First-principles data

When AlMoN2 (P-3m1, trigonal) is calculated with r2SCAN, the calculated energy band gap is 0.00 eV.
We ran MACE-MPA-0 (machine-learned potential) on NiPd4Se (C2/m, monoclinic) and found that its average volume per atom is 15.0 A^3/atom.
We ran AM05 on Na4K2I5Cl (C2/m, monoclinic) and found that its me* is 0.33 m_0.
When AuCu3-type PuAl3 (+3% isotropic strain within the (001) plane) is calculated with MACE-MPA-0 (machine-learned potential), the strain-induced change in total energy is 15.86 meV/atom and the average of the two in-plane principal stresses (tension taken as positive) is 4.066 GPa.